SrTiO3 (perovskite, 4 f.u.) with In-for-Ti substitution (×2) and O vacancy (×1), lowest arrangement found, stress-free, space group Cm by r2SCAN+rVV10 (remark: not checked against measurements) → VBM O fraction 0.97, In weight at the conduction band minimum (CBM) 0.43, O weight at the conduction band minimum (CBM) 0.37, Ti weight at the conduction band minimum (CBM) 0.11, Sr weight at the conduction band minimum (CBM) 0.09
RP-type layered perovskite Sr5Ti4O13, (001) film at 0% biaxial strain, space group Ccce by r2SCAN+rVV10 (remark: not checked against measurements) → VBM O fraction 0.98, Ti weight at the conduction band minimum (CBM) 0.95
Zr-alloyed BaTiO3 perovskite with 6 Zr on the Ti sublattice per 8 formula units, one quasi-random cell, stress-free, space group P4mm by r2SCAN+rVV10 (remark: not checked against measurements; its symmetry isn't settled) → VBM O fraction 0.99, Ti weight at the conduction band minimum (CBM) 0.61, Zr weight at the conduction band minimum (CBM) 0.31, O weight at the conduction band minimum (CBM) 0.05
Ba-alloyed SrTiO3 perovskite with 3 Ba on the Sr sublattice per 4 formula units, lowest arrangement found, (111) film at +2% biaxial strain, space group Pm by r2SCAN+rVV10 (remark: not checked against measurements; for one orientation of the dopants) → VBM O fraction 0.99, Ti weight at the conduction band minimum (CBM) 0.87, O weight at the conduction band minimum (CBM) 0.11
perovskite-type SrTiO3/LaAlO3 superlattice with (111) interfaces, 3 and 1 cation planes in turn, stress-free, space group P1 by r2SCAN+rVV10 (remark: not checked against measurements) → VBM O fraction 0.97, Ti weight at the conduction band minimum (CBM) 0.89, O weight at the conduction band minimum (CBM) 0.07
superlattice of alternating (100) layers of anatase TiO2 and GeO2, 1 and 1 cation planes in turn, stress-free, space group P21/m by r2SCAN+rVV10 (remark: not checked against measurements) → VBM O fraction 0.97, Ti weight at the conduction band minimum (CBM) 0.98
perovskite SrHfO3 with 1 Y and 1 Nb both substituting for Hf per 8 formula units, lowest arrangement found, stress-free, space group P-1 by r2SCAN+rVV10 (remark: not checked against measurements) → VBM O fraction 0.85, VBM Y fraction 0.10, Nb weight at the conduction band minimum (CBM) 0.60, Hf weight at the conduction band minimum (CBM) 0.24, O weight at the conduction band minimum (CBM) 0.12
superlattice of alternating rutile TiO2 and SiO2 layers in the (110) orientation, 3 and 1 cation planes in turn, stress-free, space group Pmma by r2SCAN+rVV10 (remark: not checked against measurements; functionals give different space groups) → VBM O fraction 0.98, Ti weight at the conduction band minimum (CBM) 0.92, O weight at the conduction band minimum (CBM) 0.06
anatase-type TiO2 containing 1 oxygen vacancy and 1 Ti-site Ca for every 8 formula units, lowest arrangement found, stress-free, space group Cm by r2SCAN+rVV10 (remark: not checked against measurements; the anatase cell is probably only metastable) → VBM O fraction 0.93, VBM Ti fraction 0.07, Ti weight at the conduction band minimum (CBM) 0.96
Ca-doped Sr2TiO4 (Ruddlesden-Popper phase, 4 Sr replaced per 4 formula units), lowest arrangement found, stress-free, space group P-421m by r2SCAN+rVV10 (remark: not checked against measurements) → VBM O fraction 0.96, Ti weight at the conduction band minimum (CBM) 0.94
rutile cell of 8 TiO2 formula units in which hafnium replaces 1 of the titanium atoms, (110) film at +2% biaxial strain, space group C2/m by r2SCAN+rVV10 (remark: not checked against measurements; for one orientation of the dopants; its symmetry isn't settled) → VBM O fraction 0.99, Ti weight at the conduction band minimum (CBM) 0.95
CaZrO3 perovskite, (110) film at -2% biaxial strain, space group Pnma by r2SCAN+rVV10 (remark: not checked against measurements) → VBM O fraction 0.96, Zr weight at the conduction band minimum (CBM) 0.87, O weight at the conduction band minimum (CBM) 0.08, Ca weight at the conduction band minimum (CBM) 0.05
TiO2 (anatase), (112) film at +3% biaxial strain, space group C2/c by r2SCAN+rVV10 (remark: not checked against measurements) → VBM O fraction 0.98, Ti weight at the conduction band minimum (CBM) 0.98
Ruddlesden-Popper Sr3Ti2O7 with 1 Ca for Sr in 2 formula units, stress-free, space group P1 by r2SCAN+rVV10 (remark: not checked against measurements) → VBM O fraction 0.97, Ti weight at the conduction band minimum (CBM) 0.94
perovskite-type SrTiO3/BaTiO3 superlattice with (110) interfaces, 3 and 1 cation planes in turn, stress-free, space group Pm by r2SCAN+rVV10 (remark: not checked against measurements) → VBM O fraction 0.99, Ti weight at the conduction band minimum (CBM) 0.93
rutile TiO2 codoped with 2 In_Ti and 2 F_O per 8 f.u., lowest arrangement found, stress-free, space group Amm2 by r2SCAN+rVV10 (remark: not checked against measurements) → VBM O fraction 0.98, Ti weight at the conduction band minimum (CBM) 0.79, In weight at the conduction band minimum (CBM) 0.12, O weight at the conduction band minimum (CBM) 0.08